With optB88-vdW//rev-vdW-DF2, we obtain for the reaction Al(CH3)2F* → Al(CH3)2* + F* on Rh(211) (remark: this method puts whole depositions too far uphill) a surface reaction energy ΔE, each adsorbate in its own cell of 0.79 eV. With HSE06-D3(BJ)//r2SCAN+rVV10, we obtain for the reaction H* + H* → H2(g) (recombinative desorption) at the two atoms of one dimer (Si-H and C-H) on H-covered Si(001)-2×1 (2.36 nm² cell) (remark: not checked against measurements) a ΔE_rxn (separated products) of 2.39 eV, a pre-desorption reaction energy (to adsorbed products) of 2.33 eV and an E_des (product) of 0.06 eV. With RPBE//rev-vdW-DF2, we obtain for decomposition of adsorbed CHNH₂ to adsorbed NH₂ and adsorbed CH on the Ni(111) surface (remark: not checked against measurements) a surface reaction energy ΔE, each adsorbate in its own cell of -0.42 eV. With optB88-vdW//rev-vdW-DF2, we obtain for CH(ads) → C(ads) + H(ads) over Al-terminated Al₃Ta (110) (remark: not checked against measurements) a surface reaction energy ΔE, each adsorbate in its own cell of 1.20 eV.